Calculated properties

[GGA-PBEsol] H-passivated Si(111) surface with one H bonded to each top-layer Si, band of the symmetric C-H stretch of CH3 bonded to C (3 modes per cell) at the reacting site after the step Si-H* + Hf(NEtMe)4 → Si-Hf(NEtMe)3* + HNEtMe, 1.2 nm² cell (remark: the product may have lower forms): intensity-weighted mean harmonic frequency = 2947 1/cm
[rev-vdW-DF2] hydroxylated α-cristobalite SiO2(101) (single silanols, 4.9 OH/nm²), band of the skeletal bend at CH bonded to two C and Hf (mixed with the bend of CH bonded to two C and Hf; skeletal bend at Hf bonded to five C, two N and O; the higher in wavenumber of 2 such; 2 modes per cell) at the reacting site after the step O-H* + HfCp(NMe2)3 → O-Hf(C5H5)(NMe2)2* + HNMe2, 1.6 nm² cell (remark: such values missed their lab check in r2SCAN+rVV10; the product may have lower forms): intensity-weighted mean harmonic frequency = 836 1/cm